Simulation summary

tetragonal KSbF$_6$ (P4$_2$/mcm) / DFT-PBE / volume 18.1 Å³/atom
orthorhombic FeTiRuO$_6$ (Cmmm) / r²SCAN+U / largest atomic moment 3.92 μB / magnetisation 0.25 T